Simulation summary

We ran DFT-PBEsol on a tellurium dopant on a selenium site (8-fold site) in CmSe2 (P4/nmm, tetragonal) (1 in 16) (remark: doubtful) and found that its DOS near EF (about ±0.4 eV) is 0.262 states/eV per atom and its spin polarisation near the Fermi level is -32.86 %.

We ran r²SCAN+SOC on Hf5TaRu6 (Immm) and found that its DOS near EF (about ±0.4 eV) is 0.427 states/eV per atom.

When a zinc dopant on a nickel site in ScNi4Au (F-43m, cubic) (3.12% Zn) is calculated with DFT-HSE06, the DOS near EF (about ±0.4 eV) is 0.502 states/eV per atom.

We ran optB88-vdW on HfTa4Nb2C7 (P-1, triclinic) and found that its DOS near EF (about ±0.4 eV) is 0.304 states/eV per atom.